{"compound": "bare Cu(110)", "system": "ordered monolayer of the carboxylic acid C13H26O2 (R-COOH → RCOO* + ½ H2, R = dodecyl), 3.72 molecules per nm², 1 per cell", "method": "rev-vdW-DF2", "number of gauche bonds in the tails [per cell]": 0, "mean number of bonds to the surface [per molecule]": 2, "mean bond length from the molecule's O to the surface's Cu [Å]": 1.94}
{"compound": "bare (110)-oriented RuO2 surface", "system": "ordered monolayer of the phosphonic acid C18H39O3P (R-PO(OH)2 → RPO3H* + H*, R = octadecyl, H* on a surface anion), coverage 5.1 molecules nm⁻², 2 per surface cell", "method": "rev-vdW-DF2", "remark": "r2SCAN+rVV10's magnetism here may be an artefact; not every molecule is bonded to the surface; protons moved, so the layer isn't quite the equation's product; without spin, though the layer may be magnetic", "number of gauche bonds in the tails [per cell]": 0, "mean number of bonds to the surface [per molecule]": 1, "mean bond length from the molecule's O to the surface's Ru [Å]": 2.08}
{"compound": "bare (110)-oriented NiAl surface", "system": "ordered monolayer of the thiol C6H5F9S (R-SH → RS* + ½ H2, R = 1H,1H,2H,2H-perfluorohexyl), coverage 2.89 molecules nm⁻², 1 per surface cell", "method": "rev-vdW-DF2", "number of gauche bonds in the tails [per cell]": 0, "mean number of bonds to the surface [per molecule]": 3, "mean bond length from the molecule's S to the surface's Ni [Å]": 2.28, "bond length from the molecule's S to the surface's Al [Å]": 2.63}
{"compound": "bare Al(111)", "system": "ordered monolayer of the phosphonic acid C12H27O3P (R-PO(OH)2 → RPO3H* + ½ H2, R = dodecyl), 4.15 molecules per nm², 2 per cell", "method": "rev-vdW-DF2", "number of gauche bonds in the tails [per cell]": 0, "mean number of bonds to the surface [per molecule]": 2, "mean bond length from the molecule's O to the surface's Al [Å]": 1.94}